reaction of Ga(CH3O)(CH3)2 with CH3OH to form Ga(CH3O)2(CH3) and CH4 in the gas phase | PW6B95-D3(BJ)//ωB97X-D3(BJ) | reaction enthalpy at 298 K: -74.5 kJ/mol
protonolysis channel of the gas-phase PtF6 + HN(CH3)2 reaction leading to Pt(N(CH3)2)F5 + HF | ωB97M-V//ωB97X-D3(BJ) (remark: this method missed its lab check on transition metals' reaction enthalpies; spin-contaminated; a species has a lower, rearranged form; strong spin-orbit coupling is left out) | reaction enthalpy at 298 K: -329.4 kJ/mol | Gibbs energy of reaction at 100 °C and 1 bar: -320.7 kJ/mol | Gibbs energy of reaction at 200 °C and 1 bar: -318.6 kJ/mol | Gibbs energy of reaction at 300 °C and 1 bar: -316.9 kJ/mol | Gibbs energy of reaction at 400 °C and 1 bar: -315.4 kJ/mol
reaction of Ga(C2H5)2Cl with HCl to form Ga(C2H5)Cl2 and C2H6 in the gas phase | PW6B95-D3(BJ)//ωB97X-D3(BJ) | reaction enthalpy at 298 K: -134.6 kJ/mol
the gas-phase protolysis Sn(OH)3Cl + H2O → Sn(OH)4 + HCl | r2SCAN-D4//ωB97X-D3(BJ) | reaction enthalpy at 298 K: 56.7 kJ/mol
ligand-exchange pathway from TaH2Cl3 + SiH4 to TaH3Cl2 + SiH3Cl in the gas phase | r2SCAN-D4//ωB97X-D3(BJ) (remark: not checked against measurements) | reaction enthalpy at 298 K: 74.2 kJ/mol
protonolysis channel of the gas-phase MoF5 + HN(CH3)2 reaction leading to Mo(N(CH3)2)F4 + HF | CCSD(T)//ωB97X-D3(BJ) (remark: the same calculation in ωB97M-V missed its lab check on transition metals' reaction enthalpies) | reaction enthalpy at 298 K: -75.0 kJ/mol
Ti(CH3)Cl3 + CH3 → Ti(CH2)Cl3 + CH4 (abstraction, gas phase) | PBE0-D3(BJ)//ωB97X-D3(BJ) (remark: the same calculation in ωB97M-V missed its lab check on transition metals' reaction enthalpies) | reaction enthalpy at 298 K: -23.3 kJ/mol
gas-phase abstraction TaH3Cp2 + F → TaH2Cp2 + HF | PBE0-D3(BJ)//ωB97X-D3(BJ) (remark: the same calculation in ωB97M-V missed its lab check on transition metals' reaction enthalpies; strong spin-orbit coupling is left out) | reaction enthalpy at 298 K: -293.6 kJ/mol
gas-phase abstraction Cu(iPr-amd) + NH2 → Cu(CH3CH(CH3)NC(CH2)NCH(CH3)CH3) + NH3, iPr-amd: N,N'-diisopropylacetamidinate | r2SCAN-D4//ωB97X-D3(BJ) (remark: the same calculation in ωB97M-V missed its lab check on transition metals' reaction enthalpies) | reaction enthalpy at 298 K: -52.8 kJ/mol
reaction of Ta(CH3O)2(NH2)3 with NH3 to form Ta(CH3O)(NH2)4 and CH3OH in the gas phase | PW6B95-D3(BJ)//ωB97X-D3(BJ) (remark: the same calculation in ωB97M-V missed its lab check on transition metals' reaction enthalpies) | reaction enthalpy at 298 K: 85.6 kJ/mol
gas-phase protolysis Ti(N(CH3)2)2Cl2 + HI → Ti(N(CH3)2)Cl2I + HN(CH3)2 | CCSD(T)//ωB97X-D3(BJ) (remark: the same calculation in ωB97M-V missed its lab check on transition metals' reaction enthalpies) | reaction enthalpy at 298 K: -38.4 kJ/mol
reaction of Hf(NH2)3I with NH3 to form Hf(NH2)4 and HI in the gas phase | PBE0-D3(BJ)//ωB97X-D3(BJ) (remark: the same calculation in ωB97M-V missed its lab check on transition metals' reaction enthalpies) | reaction enthalpy at 298 K: 104.4 kJ/mol
oxidative addition reaction Ru(CO)4 + HBr → RuHBr(CO)4 in the gas phase | CCSD(T)//ωB97X-D3(BJ) (remark: the same calculation in ωB97M-V missed its lab check on transition metals' reaction enthalpies) | reaction enthalpy at 298 K: -162.3 kJ/mol
protonolysis channel of the gas-phase InCl3 + HN(CH3)2 reaction leading to In(N(CH3)2)Cl2 + HCl | CCSD(T)//ωB97X-D3(BJ) | reaction enthalpy at 298 K: 76.6 kJ/mol
reaction of W(OH)2F4 with H2O to form W(OH)3F3 and HF in the gas phase | ωB97M-V//ωB97X-D3(BJ) (remark: this method missed its lab check on transition metals' reaction enthalpies) | reaction enthalpy at 298 K: 21.8 kJ/mol | Gibbs energy of reaction at 100 °C and 1 bar: 31.1 kJ/mol | Gibbs energy of reaction at 200 °C and 1 bar: 33.3 kJ/mol | Gibbs energy of reaction at 300 °C and 1 bar: 35.4 kJ/mol | Gibbs energy of reaction at 400 °C and 1 bar: 37.3 kJ/mol
the gas-phase abstraction Ir(acac)(CO)2 + F → Ir(CH3C(O)CHC(CH2)O)(CO)2 + HF, acac: acetylacetonate | r2SCAN-D4//ωB97X-D3(BJ) (remark: the same calculation in ωB97M-V missed its lab check on transition metals' reaction enthalpies) | reaction enthalpy at 298 K: -184.8 kJ/mol
addition reaction RuOF4 + HBr → Ru(OH)BrF4 in the gas phase | ωB97M-V//ωB97X-D3(BJ) (remark: not checked against measurements; spin-contaminated) | reaction enthalpy at 298 K: 5.8 kJ/mol | Gibbs energy of reaction at 100 °C and 1 bar: 48.8 kJ/mol | Gibbs energy of reaction at 200 °C and 1 bar: 60.2 kJ/mol | Gibbs energy of reaction at 300 °C and 1 bar: 71.4 kJ/mol | Gibbs energy of reaction at 400 °C and 1 bar: 82.4 kJ/mol
gas-phase protolysis Si(CH3)4 + CH3C(O)OH → Si(CH3)3(OC(CH3)(O)) + CH4 | ωB97M-V//ωB97X-D3(BJ) | reaction enthalpy at 298 K: -108.8 kJ/mol | Gibbs energy of reaction at 100 °C and 1 bar: -103.7 kJ/mol | Gibbs energy of reaction at 200 °C and 1 bar: -101.7 kJ/mol | Gibbs energy of reaction at 300 °C and 1 bar: -99.5 kJ/mol | Gibbs energy of reaction at 400 °C and 1 bar: -97.2 kJ/mol
gas-phase abstraction Rh(EtCp)(cod) + H → Rh(cyclo[C(CH2CH2)CHCHCHCH])(cod) + H2, cod: 1,5-cyclooctadiene | r2SCAN-D4//ωB97X-D3(BJ) (remark: the same calculation in ωB97M-V missed its lab check on transition metals' reaction enthalpies) | reaction enthalpy at 298 K: -26.2 kJ/mol
gas-phase ligand exchange Ti(N(CH3)2)3Cp + Zn(C2H5)2 → Ti(N(CH3)2)2(C2H5)Cp + Zn(N(CH3)2)(C2H5) | r2SCAN-D4//ωB97X-D3(BJ) (remark: not checked against measurements) | reaction enthalpy at 298 K: 59.5 kJ/mol
gas-phase protolysis Sc(Me-amd)3 + H2O2 → Sc(Me-amd)2(OOH) + HMe-amd, HMe-amd: N,N'-dimethylacetamidine, Me-amd: N,N'-dimethylacetamidinate | PBE0-D3(BJ)//ωB97X-D3(BJ) (remark: the same calculation in ωB97M-V missed its lab check on transition metals' reaction enthalpies) | reaction enthalpy at 298 K: -13.1 kJ/mol
the gas-phase oxygen transfer NbCp(CO)3 + N2O → NbOCp(CO)3 + N2 | PBE0-D3(BJ)//ωB97X-D3(BJ) (remark: the same calculation in ωB97M-V missed its lab check on transition metals' reaction enthalpies) | reaction enthalpy at 298 K: -305.4 kJ/mol
the gas-phase ligand exchange NbH2F3 + AlH3 → NbH3F2 + AlH2F | PBE0-D3(BJ)//ωB97X-D3(BJ) (remark: not checked against measurements) | reaction enthalpy at 298 K: -60.8 kJ/mol
the gas-phase oxidative addition Pt(CH3)2(CO) + CH3CH2I → Pt(C2H5)(CH3)2I(CO) | PBE0-D3(BJ)//ωB97X-D3(BJ) (remark: the same calculation in ωB97M-V missed its lab check on transition metals' reaction enthalpies; the path may end in a higher isomer of the product) | reaction enthalpy at 298 K: -79.2 kJ/mol
gas-phase formation of MoO(SiCl3)Cl2 and SiCl4 from MoOCl3 and Si2Cl6 by silylation | PW6B95-D3(BJ)//ωB97X-D3(BJ) (remark: not checked against measurements) | reaction enthalpy at 298 K: -29.6 kJ/mol
reaction of SiI2(OCH3)2 with HI to form SiI3OCH3 and CH3OH in the gas phase | PBE0-D3(BJ)//ωB97X-D3(BJ) | reaction enthalpy at 298 K: 34.3 kJ/mol
gas-phase protolysis SiH3N(CH3)2 + HN(CH3)2 → SiH2(N(CH3)2)2 + H2 | CCSD(T)//ωB97X-D3(BJ) | reaction enthalpy at 298 K: -61.4 kJ/mol
the gas-phase protolysis AlH(CH3)F + HF → AlHF2 + CH4 | ωB97M-V//ωB97X-D3(BJ) | reaction enthalpy at 298 K: -181.2 kJ/mol | Gibbs energy of reaction at 100 °C and 1 bar: -175.5 kJ/mol | Gibbs energy of reaction at 200 °C and 1 bar: -173.9 kJ/mol | Gibbs energy of reaction at 300 °C and 1 bar: -172.1 kJ/mol | Gibbs energy of reaction at 400 °C and 1 bar: -170.2 kJ/mol
oxidative addition reaction Rh(CH2CHCH2)(CO)2 + CH4 → RhH(CH2CHCH2)(CH3)(CO)2 in the gas phase | PW6B95-D3(BJ)//ωB97X-D3(BJ) (remark: the same calculation in ωB97M-V missed its lab check on transition metals' reaction enthalpies; a species has a lower, rearranged form) | reaction enthalpy at 298 K: 127.9 kJ/mol
ligand-exchange pathway from Hf(CH3)3I + Al(CH3)3 to Hf(CH3)4 + Al(CH3)2I in the gas phase | ωB97M-V//ωB97X-D3(BJ) (remark: not checked against measurements) | reaction enthalpy at 298 K: 38.4 kJ/mol | Gibbs energy of reaction at 100 °C and 1 bar: 37.3 kJ/mol | Gibbs energy of reaction at 200 °C and 1 bar: 36.5 kJ/mol | Gibbs energy of reaction at 300 °C and 1 bar: 35.5 kJ/mol | Gibbs energy of reaction at 400 °C and 1 bar: 34.5 kJ/mol
addition reaction WOF4 + HF → W(OH)F5 in the gas phase | r2SCAN-D4//ωB97X-D3(BJ) (remark: not checked against measurements) | reaction enthalpy at 298 K: -58.0 kJ/mol
oxidative addition reaction RhH(CO)3 + N2H4 → RhH(NH2)2(CO)3 in the gas phase | PBE0-D3(BJ)//ωB97X-D3(BJ) (remark: the same calculation in ωB97M-V missed its lab check on transition metals' reaction enthalpies) | reaction enthalpy at 298 K: 9.2 kJ/mol